Simulation summary

According to r2SCAN, Cs2F6Sn (P-3m1, no. 164) has a self-trapped hole (STH) binding energy of 1.72 eV and a depth of the hole polaron level of 4.39 eV.
At the LDA level, zirconium on fourteen monolayers of aluminum nitride on GaN at a strain of −2.4% with indium in atomic plane 2 of the channel (remark: planes in order from the GaN) shows a buckling of the flattest nitride plane of 0.57 Å, a 2DEG depth z_2DEG of 3.40 Å and an intersubband energy separation ΔE of 1.16 eV.
At the PBE level, the marcasite-type As2Ni(101) surface (ISPIN = 1) shows a surface energy γ of 0.6 J m-2.
According to HSE06, BaO5Ru (R32, no. 155) has a calculated bandgap energy of 2.2 eV.